DFT results

4H-SiC, boron on the carbon site paired with vanadium on the silicon site, 4H polytype, charge -1, spin 1/2, on the quasi-cubic site of C and the quasi-cubic site of Si, about Cs symmetry, nucleus: Si with 3 C at 1.90 to 1.92 Å and 1 B at 1.92 Å, 3.21 Å from the atom with the most spin, mean of 2 alike; DD-PBE0 on HSE06 geometries (remark: a mean over unlike nuclei or directions; sensitive to the k-mesh; the isotropic part lacks core polarization); isotropic ²⁹Si hyperfine coupling a: -35.1 MHz; axial ²⁹Si hyperfine coupling b (A∥ = a + 2b): -1.61 MHz